Simulation summary

The (100) surface of CdHg4Se4Te (I-4m2) (4.4 Å film) was studied in HSE06, where its electron affinity equals 3.82 eV.

Within sX-LDA, LaAuAsH (11-20) (#156) (10.8 Å thick film) is found to have an electron affinity of 4.18 eV.

Within HSEsol, a thin (010)-oriented layer of Ba2InPbP (about 10 Å thick, orientation given in the ordered crystal's axes, with gallium in place of the outermost indium) is found to have an electron affinity of 3.11 eV.

Within HSE06, RbSnInCl6 (11-20) (#149) (7.0 Å thick film) is found to have an electron affinity of 2.86 eV.

Within HSEsol, a free-standing 2D crystal of Si2Se (#63) (3 layers thick) is found to have an electron affinity of 4.57 eV.

Within HISS, the (110) surface of Bi3InTe6 (Cmc21) (9.6 Å film) is found to have an electron affinity of 4.43 eV.

Sr2ZnPAs (1 1 0) (#36) (8.2 Å thick film) was studied in r2SCAN+D3(BJ)-ATM, where its electron affinity equals 1.63 eV.

Within r2SCAN+D4+SOC, BaMgS2 (0 0 1) (#59) (9.4 Å thick film) is found to have an electron affinity of 1.91 eV.

Within HSE06, β-PtO2 (1 0 0) (#58) (13.4 Å thick film) is found to have an electron affinity of 7.03 eV.

The (010) surface of Ag2TeS2Se (Cmc21) (4.2 Å film) was studied in PBEsol, where its electron affinity equals 4.24 eV.

The (11-20) surface of CuGePSe (R3m) (9.6 Å film) was studied in r2SCAN+SOC, where its electron affinity equals 4.81 eV.

Within HSE06, trirutile-type NiTa2O6 (1 0 0) (7.1 Å thick film) is found to have an electron affinity of 4.75 eV.

Mg2ZnO3 (1 1 0) (#36) (9.8 Å thick film) was studied in LDA, where its electron affinity equals 3.52 eV.

Within LDA, the (010) surface of BiGaSe3 (P21/m) (11.7 Å film) (remark: doubtful: the cells may differ in a second way, such as a distortion that only some of them made, so their differences needn't come from the stated change) is found to have an electron affinity of 4.46 eV.

Within HSE06, a free-standing 2D crystal of CaTlTeI (#160) (1 ML) (remark: doubtful) is found to have an electron affinity of 3.44 eV.

SrHgO2 (11-20) (#166) (11.5 Å thick film) was studied in rSCAN, where its electron affinity equals 2.25 eV.

Within N12-SX, Cs2SiH2F4 (0 1 0) (#12) (5.9 Å thick film) is found to have an electron affinity of 1.29 eV.

The (100) surface of YbCeSe3 (Cmcm) (8.0 Å film) was studied in BEEF-vdW (remark: 4f levels left out), where its electron affinity equals 5.30 eV.

PbPo (0 0 1) (#225) (6.6 Å thick film) was studied in LAK, where its electron affinity equals 3.27 eV.

ScAgSnS3 (0 1 0) (#63) (6.8 Å thick film) was studied in r²SCAN, where its electron affinity equals 3.50 eV.

Cu2CdSiS2Se2 (1 1 0) (#42) (8.3 Å thick film) was studied in BEEF-vdW, where its electron affinity equals 5.34 eV.

The (101) surface of K2OsO2Cl4 (I4/mmm) (5.4 Å film) was studied in r²SCAN, where its electron affinity equals 4.38 eV.

The point defect Ag_Cd in a sheet of CdI2 (1 of 12 replaced) was studied in HSE06, where its electron affinity equals 6.31 eV.

RbFeMo2O8 (10-10) (#147) (4.9 Å thick film) was studied in HSEsol (remark: not the ground state), where its electron affinity equals 5.50 eV.

Ge3Si (1 1 0) (#122) (H-terminated 7.9 Å slab) was studied in HSE06, where its electron affinity equals 3.02 eV.

The (100) surface of LiMgBN2 (I-4m2) (11.3 Å film) was studied in PBEsol, where its electron affinity equals 2.32 eV.

SrAu2SnS4 (0 1 0) (#23) (15.2 Å thick film) was studied in PBEsol+D3, where its electron affinity equals 4.05 eV.

Within LDA, GaAs (1 0 0) (#136) (17.3 Å thick film) is found to have an electron affinity of 4.34 eV. Experiment gives GaAs (F-43m) an electron affinity of 4 eV (single crystal, (100) face, photoemission yield spectroscopy).

Within HSE12s, a free-standing 2D crystal of W2SeTe3 (#11) (1 ML) (remark: doubtful) is found to have an electron affinity of 3.76 eV.

MgHgTe2 (1 0 0) (#31) (11.5 Å thick film) was studied in WC, where its electron affinity equals 3.79 eV.

Within HSE06, In2PSb (1 0 0) (#5) (10.9 Å thick film) is found to have an electron affinity of 3.88 eV.

A free-standing 2D crystal of Pd2Se3 (#63) (3 layers thick) was studied in TASK, where its electron affinity equals 4.22 eV.